DFT results

[DFT (r2SCAN)] Pd₆Zn [R-3m]: net magnetic moment μ = 0.00 μ_B/atom
[r²SCAN+rVV10] AgCuCl6 [P-1]: net magnetic moment μ = 0.00 μ_B/atom
[DFT (r2SCAN)] Eu₂O₇Pb₂ [Fd-3m]: net magnetic moment μ = 1.09 μ_B/atom
[r²SCAN+U] CuCr(PO4)2 [P21/m]: net magnetic moment μ = 0.00 μ_B/atom
[DFT (r2SCAN)] Cu₂F₈GdLi [I222]: net magnetic moment μ = 0.42 μ_B/atom
[r²SCAN+U] Ni₅O₂₄P₆Sb [R3]: net magnetic moment μ = 0.00 μ_B/atom
[DFT (r2SCAN)] Cu3SbF12 [Im-3m]: net magnetic moment μ = 0.00 μ_B/atom
[DFT (r2SCAN)] Sc2ZrAl5 [I4/mmm]: net magnetic moment μ = 0.08 μ_B/atom
[r²SCAN+U] CoFeF5 [Immm]: net magnetic moment μ = 0.00 μ_B/atom
[DFT (r2SCAN)] Sc₅Te [P4/mmm]: net magnetic moment μ = 0.06 μ_B/atom
[r²SCAN+U] F₆K₂V [C2/m]: net magnetic moment μ = 0.11 μ_B/atom
[DFT (r2SCAN)] TaV2Pt [P42/mmc]: net magnetic moment μ = 0.00 μ_B/atom
[r²SCAN+U] CFeNa₃O₇Si [P2₁/m]: net magnetic moment μ = 0.00 μ_B/atom
[r²SCAN+U] Cr₃GaNa₃O₈ [R-3m]: net magnetic moment μ = 0.53 μ_B/atom
[DFT (r2SCAN)] CaCu₂F₈Sr [I-4]: net magnetic moment μ = 0.00 μ_B/atom
[DFT (r2SCAN)] CrFe₆Mn₂ [C2/m]: net magnetic moment μ = 2.08 μ_B/atom
[DFT (r2SCAN)] AsPd₇ [Fm-3m]: net magnetic moment μ = 0.10 μ_B/atom
[DFT (r2SCAN)] NiRh4Zn2Ge [P4/mmm]: net magnetic moment μ = 0.28 μ_B/atom
[r²SCAN+U] CaCoO₈P₂ [C2/m]: net magnetic moment μ = 0.25 μ_B/atom
[DFT (r2SCAN)] VPt9In2 [P4/mmm]: net magnetic moment μ = 0.00 μ_B/atom
[r²SCAN+rVV10] Gd₂(C₃H₂O₆)₃·6H₂O [R32]: net magnetic moment μ = 0.26 μ_B/atom
[r²SCAN+rVV10] Cl₆RbRu [R-3m]: net magnetic moment μ = 0.00 μ_B/atom
[r²SCAN+U] FeIrO₄ [I4₁md]: net magnetic moment μ = 0.00 μ_B/atom
[DFT (r2SCAN)] CCe₅Ge₃ [Pm]: net magnetic moment μ = 0.44 μ_B/atom
[r²SCAN+U] Na₂O₉S₂V [P2₁2₁2₁]: net magnetic moment μ = 0.07 μ_B/atom
[DFT (r2SCAN)] AlCo₂Zr₂ [Cmmm]: net magnetic moment μ = 0.00 μ_B/atom
[DFT (r2SCAN)] Al₈Cr₄Th [I4/mmm]: net magnetic moment μ = 0.00 μ_B/atom
[DFT (r2SCAN)] CaHf₂Ir₃ [P4/mmm]: net magnetic moment μ = 0.01 μ_B/atom
[r²SCAN+rVV10] Br₈H₂NaOs [C2/m]: net magnetic moment μ = 0.00 μ_B/atom
[r²SCAN+U] CsF₆InNi [Imma]: net magnetic moment μ = 0.00 μ_B/atom
[r²SCAN+rVV10] C₈H₂₀Br₂CoO₆ [P-1]: net magnetic moment μ = 0.08 μ_B/atom
[r²SCAN+U+rVV10] Ni(NH₂SO₃)₂·4H₂O [P-1]: net magnetic moment μ = 0.07 μ_B/atom